Computed values

- amorphous Ga-Zn oxide (Ga:Zn = 2:1), 12 O atoms (those within 4 Å of the defect) at an O vacancy (charge 0; the missing O was bonded to 2 Ga and 1 Zn; nearest metals Ga at 1.4 Å, Ga at 1.7 Å, Zn at 2.1 Å, Ga at 3.5 Å and Ga at 3.8 Å): DFT-r2SCAN (remark: not checked against measurements; a learned potential made the glass) average initial-state O 1s core-level binding energy shift relative to the same atoms in the defect-free structure 0.00 eV